{"compound": "monoclinic Zr3Pd4Bi4", "space_group": "Pm", "method": "r2SCAN", "Fermi-level DOS including spin-orbit effects [per eV per atom]": 0.30}
{"compound": "Sr2In3Sn2", "space_group": "C2/m", "method": "r2SCAN", "Fermi-level DOS including spin-orbit effects [per eV per atom]": 0.47}